Task: estimate the r2SCAN result for H interstitial close to the Ge(110)/GeO2 interface (7.7 Å deep in the Ge from interface 1, bonds to 2 Ge at charge +1 vs. 1 Ge at charge -1) (remark: one site in one model; shallow levels aren't counted; its depth differs with its charge).
Answer: stable charge with the Fermi level at the VBM of Ge 1 e and stable charge with the Fermi level at the CBM of Ge -1 e